Computed values

Mg2MnSbN (P4/mmm), element: Mn by PBEsol+U+V → mean U by linear response 5.88 eV, mean V to the ligands by linear response 0.32 eV, d share of the valence-band top by PBEsol+U+V 6 %
zinc-blende CoO, element: Co by PBEsol+U+V → mean U by linear response 7.38 eV, mean V to the ligands by linear response 1.08 eV, d share of the valence-band top by PBEsol+U+V 34 %
SmMnSbO (P4/nmm), element: Mn by PBEsol+U+V → mean U by linear response 5.33 eV, mean V to the ligands by linear response 0.26 eV, d share of the valence-band top by PBEsol+U+V 22 %
Mn3GeS4 (I4/mmm), element: Mn by PBEsol+U+V → mean U by linear response 5.87 eV, mean V to the ligands by linear response 0.33 eV, d share of the valence-band top by PBEsol+U+V 14 %